DFT results

According to r2SCAN+DMFT at 600 K, RuO2H (P2_1) (remark: with mostly assumed scattering) has an electronic thermal conductivity κe in the paramagnetic state at 600 K from DMFT of 3.0 W/(m·K) and a DMFT power factor in the paramagnetic state at 600 K of 4.9 μW/(cm K²).